DFT results

Formula & Space group & System & Functional & Remark & Result \\
\hline
Ag2Cu5 & R-3m & - & LDA & - & density of states within about 0.2 eV of the Fermi level 0.285 states/eV per atom \\
Na$_{2}$ThAg$_{2}$Se$_{4}$(001) surface & C2/m & 13.9 Å film & HISS & - & electron affinity 2.25 eV \\
BaV$_{2}$O$_{6}$(010) surface & C2/m & 7.5 Å film & HSE06 & doubtful: it includes the strain energy of another functional's geometry & surface energy 0.22 J/m² \\
RuPtAl$_{4}$(11$\bar{2}$0) surface & R$\bar{3}$m & 4.1 Å film & r2SCAN & - & work function 4.40 eV \\
Sc$_{2}$IrAg(110) surface & Fm$\bar{3}$m & 9.3 Å film & PET-OMat-S (machine-learned potential) & - & surface energy 1.12 J/m² \\
ordered Ta$_{0.25}$Nb$_{0.75}$Mo & P2/m & - & r2SCAN & - & elastic Debye temperature 346.1 K \\
Ca3Pd8Au & R3m & Zn substituting for Au, 1 in 4 & r2SCAN & - & density of states within about 0.4 eV of the Fermi level 0.517 states/eV per atom \\
Hf2ZrNi4Ge2Si2 & Imm2 & - & AM05 & doubtful: it includes the strain energy of another functional's geometry & energy of formation -0.88 eV per atom \\
AuAg$_{4}$ & - & thin (10$\bar{1}$1)-oriented layer, about 10 Å thick ({733} on the underlying cubic axes), with In for the outermost Ag & WC & - & calculated band gap 0.00 eV \\
La$_{2}$IrRh$_{3}$Ga$_{4}$ & P$\bar{4}$m2 & neutral N interstitial (N$_\text{i}$), 30-atom cell, from the pure elements & r²SCAN+SOC & doubtful: it includes the strain energy of another functional's geometry & defect formation energy 0.13 eV \\
Ga$_{3}$AlTeSe$_{3}$ & P3m1 & Br at the Te position (Br$_\text{Te}$) (next to 3 Al), 1 in 6 & LDA & doubtful: it includes the strain energy of another functional's geometry & substitution energy -0.11 eV \\
Mn$_{3}$Co$_{3}$Si$_{2}$(11$\bar{2}$0) surface & R3m & 5.9 Å film & HSE03 & doubtful: it includes the strain energy of another functional's geometry & surface energy 1.66 J/m² \\
ZnAlGaSe$_{2}$S$_{2}$ & P222 & - & PBEsol & - & shear modulus (Hill average) 29.87 GPa; Young's modulus (Hill average) 75.29 GPa; energy of mixing from ZnGa2Se2S2 and ZnAl2Se2S2 in the P-42m structure 1.613 meV/atom; Poisson's ratio (Hill average) 0.260; longitudinal speed of sound in a polycrystal 4.689 km/s; transverse speed of sound in a polycrystal 2.669 km/s \\
LaRh$_{2}$Zn$_{5}$(010) surface & Immm & 11.2 Å film & r²SCAN+D3(BJ) & - & work function 3.99 eV \\
IrRhGe$_{4}$ & I4$_{1}$/amd & - & r2SCAN & - & volume 17.1 Å³ per atom \\
RbHgF$_{2}$Br(010) surface & P2$_{1}$/m & 4.8 Å film & PBEsol & - & ionization potential 6.10 eV \\